Computed values

- amorphous SiO2 bearing 4.1 OH groups per square nanometer, C atom (in C7H11NZr; bonded to H, 2 C and Zr; one of 5 alike) of the adsorbed product of the step O-H* + O-Zr(C5H5)(NMe2)2* → (O)2Zr(C5H5)(NMe2)* + HNMe2 (earlier: ZrCp(NMe2)3 binds at O-H and loses NMe2 as HNMe2), surface coverage 0.69 nm⁻²: HSE06 ΔSCF on r2SCAN+rVV10 geometries (remark: its lab check passed, but had no case like this; one small patch, and a learned potential made the glass; the surface is metastable, as it has a lower form; the product may have lower forms) core-level C 1s binding energy (from the vacuum level of the adsorbate-free surface, calibrated to one measured line) 290.79 eV